Calculated properties

compound & system & theory & r(Cl-Zr) at the TS, bond formed [Å] & r(Al-F) at the TS, bond formed [Å] & Al-Cl separation at the saddle point (bond broken in the reaction) [Å] & F-Zr separation at the saddle point (bond broken in the reaction) [Å] & ν$_{imag}$ of the transition state (lower bound) [cm⁻¹] \\
\hline
($\bar{1}$11) face of β-ZrF$_4$ & ligand transfer F* + AlCl(CH3)2 → Cl* + AlF(CH3)2, which hands Cl to a top Zr atom (originally bonded to 6 F), surface unit cell of 1.80 nm² & r2SCAN+rVV10 & 2.40 & 1.72 & 3.48 & 2.22 & 41 \\